crystal, symmetry, system, method, net spin on all the Li atoms [electrons], net spin on all the O atoms [electrons], net spin on all the Zn atoms [electrons]
wurtzite ZnO, P63mc, "Li on Zn's site next to a vacancy of Zn, charge -1, spin 1, about C1 symmetry", DD-PBE0 on HSE06 geometries, 0.00, 1.97, 0.03